Computed values

| Crystal | Symmetry | Case | Functional | ¹⁷O isotropic hyperfine coupling constant [MHz] | Axial component of the ¹⁷O hyperfine tensor, (A∥ − A_iso)/2 [MHz] | ¹⁷O quadrupole coupling constant [MHz] | Voronoi atomic spin population ρ [electrons] |
|---|---|---|---|---|---|---|---|
| rutile SnO2 | P42/mnm | In on Sn's site next to interstitial H, charge +1, spin 1/2, about C1 symmetry, nucleus: O with 2 Sn at 2.17 to 2.18 Å and 1 In at 2.30 Å, with the most spin | DD-PBE0 on HSE06 geometries | -51.6 | -131 | -13.6 | 0.899 |
| zircon-type HfSiO4 | - | Fe_{Hf} center, charge +1, spin 7/2, about C1 symmetry, nucleus: O with 1 Si at 1.66 Å and 1 Hf at 2.13 Å, 2.82 Å from the atom with the most spin | DD-PBE0 on HSE06 geometries | -7.18 | -16.5 | -12.1 | 0.720 |